| crystal | case | method | N(E) within ~0.2 eV of E<sub>F</sub> [states/eV per atom] | strain energy E<sub>s</sub> [meV atom⁻¹] | avg. in-plane σ<sub>2D</sub> (tension > 0) [N/m] |
|---|---|---|---|---|---|
| WNbTe4 | freestanding sheet, -1% biaxial strain in its plane | r2SCAN | 0.287 | 2.950 | -1.222 |